Computed values

formula & symmetry & system & method & remark & substitution energy [eV] \\
\hline
Sc2Ni4GaGe3 & P-4m2 & Sn substituting for Ga, 1 in 4 & DFT-r2SCAN & - & 0.95 \\
AlGa$_4$Au$_3$Y$_2$ & C222, No. 21 & Li$_{Ga}$ (site 3 of 3), 1 out of 12 & DFT-HSE06 & - & 0.78 \\
γ-iron & - & Au$_{Fe}$, 1 out of 27 & AM05 & doubtful: it includes the strain energy of another functional's geometry & 0.40 \\
Li$_3$ClI$_2$ & Imm2, No. 44 & Se$_{I}$, 1 out of 10 & DFT-HSE06 & - & 2.04 \\